First-principles data

[r2SCAN meta-GGA] ordered In0.75Ga0.25Se0.25S0.75 [Pm]: lowest q = 0 optical phonon frequency ν_opt (minus sign if imaginary) = 44.22 cm^-1
[mBEEF] NiCoS2 [P-4m2], +1.5% uniaxial strain along [100], other dimensions held: magnetization M = 0.1 μ_B/atom
[r2SCAN meta-GGA] Sr4Po3S [Pm-3m] (remark: without LO-TO splitting): ω_max(Γ) = 136 cm^-1
[vdW-DF2] Al2B4N3P3 [C222] (remark: doubtful: it includes the strain energy of another functional's geometry): ΔHf = -0.5 eV/atom
[DFT (PBEsol)] CoTe [P6_3/mmc]: c13 = 89.12 GPa, c33 = 224.0 GPa, c44 = 53.98 GPa, Poisson's ratio νH in the Hill approximation = 0.310, longitudinal wave speed cL in a polycrystal = 4.807 km s⁻¹, shear sound speed (polycrystalline) = 2.525 km s⁻¹
[DFT (PBEsol)] CaAlGaSe4 [Ama2] (remark: without LO-TO splitting): ω_max(Γ) = 387 cm^-1
[MACE-MPA-0 (machine-learned potential)] Cd3SbClI2 [Pm]: K0 = 13 GPa
[rVV10] Ta3NbCo4Ge4 [P-43m], +1% uniaxial strain along [110]: energy difference ΔE with respect to the unstrained lattice = 1.205 meV/atom, σ (uniaxial, tension positive) = 2.422 GPa
[r2SCAN meta-GGA] Pb2MgSnTe4 [R-3m]: me* = 0.17 m_0
[DFT (PBEsol)] Ca2SeF2 [I4/mmm]: low-frequency dielectric constant = 15
[r²SCAN+rVV10] Mo3S5Te [P31m], lattice parameters set to Hf3S5Te values (remark: doubtful: a control may not isolate what it is meant to, or may not be quite as described; without LO-TO splitting): ω_max(Γ) = 400 cm^-1
[r2SCAN meta-GGA] inverse Heusler Mn2FeGa [F-43m], biaxially strained by -3% in the (001) plane (remark: doubtful): volume per atom = 12 Å³/atom
[DFT-LDA] ordered La2Pt2Mg0.5Cd0.5 [C2/m] (remark: doubtful: it includes the strain energy of another functional's geometry): formation energy referenced to the Immm phases of La2Pt2Mg and La2Pt2Cd = -4.591 meV/atom
[OFR2] Ni3S [Cmcm], +3% biaxial strain in the (001) plane: near-Fermi-level density of states (DOS, window half-width ≈ 0.2 eV) = 1.055 states/eV per atom
[BLYP] CrFe2Ir9 [P-3m1]: near-Fermi-level density of states (DOS, window half-width ≈ 0.4 eV) = 1.113 states/eV per atom, spin polarization around the Fermi energy = 17.29 %, max. atomic spin moment ms = 2.536 Bohr magnetons
[r²SCAN+D4] rock-salt BaO [Fm-3m]: volume per atom = 21 Å³/atom